Compound; System; Method; Remark; Result
amorphous gallium zinc oxide with an atomic Ga:Zn ratio of 1:5; "Zn atom (bonded to 4 O; 2.35 Å from the defect) at an O vacancy holding two H (charge +2; as one H on metal and a hydroxyl; the missing O was bonded to 2 Ga and 1 Zn; nearest metals Ga at 1.4 Å, Zn at 1.9 Å, Ga at 2.3 Å, Zn at 3.6 Å and Zn at 3.6 Å)"; r²SCAN; "such values missed their lab check; a learned potential made the glass; includes a lasting rearrangement of the glass"; "⁶⁷Zn quadrupolar coupling constant C_Q -16.5 MHz; asymmetry parameter η of the electric field gradient tensor 0.68"
amorphous InGaZnO_x (In/Ga/Zn molar ratio 3/1/2); Zn atom (bonded to 4 O at 1.94 to 2.00 Å) (the lower in coupling of 2 such), quenched structure 2, no defects; LAK on r2SCAN geometries; "such values missed their lab check; a learned potential made the glass"; ⁶⁷Zn quadrupolar coupling constant C_Q 6.2 MHz
amorphous In-Ga-Zn oxide (In:Ga:Zn = 2:1:1); "Zn atom (bonded to 4 O; 3.62 Å from the defect) at an O vacancy holding one H (charge -1; as H on metal; the missing O was bonded to 1 In, 1 Ga and 1 Zn; nearest metals Zn at 1.9 Å, In at 2.2 Å, Ga at 2.4 Å, Ga at 3.0 Å and Ga at 3.4 Å)"; r²SCAN; "such values missed their lab check; a learned potential made the glass; metals trap two of the electrons, and in HSE06 such forms are almost never as stable as charge +1; includes a lasting rearrangement of the glass"; "⁶⁷Zn quadrupolar coupling constant C_Q 20.5 MHz; asymmetry parameter η of the electric field gradient tensor 0.80"
amorphous InGaZnO_x (In/Ga/Zn molar ratio 5/1/6); "Zn atom (bonded to 4 O; 3.18 Å from the defect) at an O vacancy holding two H (charge +2; as one H on metal and a hydroxyl; the missing O was bonded to 3 In; nearest metals In at 2.0 Å, In at 2.3 Å, In at 2.6 Å, In at 2.9 Å and In at 3.3 Å)"; r²SCAN; "such values missed their lab check; a learned potential made the glass"; "⁶⁷Zn quadrupolar coupling constant C_Q -10.2 MHz; asymmetry parameter η of the electric field gradient tensor 0.36"